Simulation summary

HSE06 run on CaMgGe (#62), (100) surface, 18.5 Å film finished: average nearest-neighbor distance = 2.863 Å, slab thickness between the outermost nuclei = 17.98 Å, shortest nearest-neighbor distance = 2.691 Å
PBEsol run on BaP3 (C2/m) finished: bulk modulus B = 47 GPa
PBEsol run on AgZn2Ga (R3m), (11-20) surface, 7.3 Å film finished: average nearest-neighbor distance = 2.587 Å, slab thickness between the outermost nuclei = 5.492 Å, shortest nearest-neighbor distance = 2.507 Å
PBEsol run on Zr3SnN (#63), (100) surface, 6.9 Å film finished: electronic density of states near the Fermi level (within about 0.2 eV) = 0.842 states/eV per atom
r²SCAN+D3(BJ) run on CdCN2 (R-3m), (11-20) surface, 15.9 Å film finished: ionization potential (IP) = 5.04 eV
HSE06 run on Mg2SiO4 (#36), ruthenium on the silicon site (Ru_Si), 1 in 6 finished: cell length a = 2.798 Å, b-axis length = 9.422 Å, c-axis length = 9.431 Å, mean dopant–neighbour distance over the 6 closest atoms = 1.977 Å, ΔV_atom/V_atom = 2.739 %
MEAM (force field) run on Co2Pt7 (#69) finished: bulk modulus B = 260 GPa
r²SCAN+SOC run on Rb2ZrCl4Br2 (C2/m), (010) surface, 10.9 Å film finished: ionization potential (IP) = 7.18 eV
PBEsol run on BPSe4 (#82) finished: bulk modulus B = 31 GPa
LDA run on Mg3AgIn12 (#123), neutral silver-on-magnesium antisite defect (Ag_Mg) (site 2 of 2), 32-atom cell finished: electronic density of states near the Fermi level (within about 0.4 eV) = 0.424 states/eV per atom
LDA run on GaAl3N3Sb (#156), ultrathin sheet, 1 layer (remark: doubtful: it includes the strain energy of another functional's geometry) finished: formation energy per atom = -1.05 eV per atom
AM05 run on Pb3CdSeTe3 (#38) finished: computed energy of the lowest unoccupied state relative to the highest occupied state = 0.108 eV